{"formula": "D03 Fe₃Co", "xc": "G0W0 from PBEsol", "τ_e at 2 eV (G₀W₀, PBEsol starting point) [fs]": 4.2, "electron inelastic mean free path at 2 eV (G0W0 on top of PBEsol) [nm]": 1.1, "electron inelastic mean free path at 5 eV (G0W0 on top of PBEsol) [nm]": 1.1, "τ_h at 2 eV (G₀W₀, PBEsol starting point) [fs]": 4.3, "inelastic mean free path λ_h for holes at 2 eV from one-shot GW with a PBEsol starting point [nm]": 0.9, "IMFP of majority-spin electrons relative to minority-spin electrons at 2 eV (single-shot GW, PBEsol orbitals)": 23.5}